Compound, Symmetry, System, Theory, Remark, Result
HgZn3S4 (mercury zinc sulfide), "P3m1, No. 156", (0001) plane strained biaxially by -1%, r²SCAN, -, direction-averaged hole mass mh (harmonic mean) 0.506 m_e; total energy per atom referenced to zero strain 1.703 meV/atom; ⟨σ∥⟩ (tension positive) -1.315 GPa
InAl5Sb6 (indium aluminum antimonide), "Pm, No. 6", -, LDA, -, direction-averaged hole mass mh (harmonic mean) 0.159 m_e
Lu2MgSiSe6, "R-3, No. 148", -, r²SCAN, -, direction-averaged hole mass mh (harmonic mean) 0.264 m_e
C4H9N, "P21/c, No. 14", applied [100]–[010] shear of +2.25%, r2SCAN+D3(BJ), doubtful: the cell may not be fully relaxed, direction-averaged hole mass mh (harmonic mean) 3.099 m_e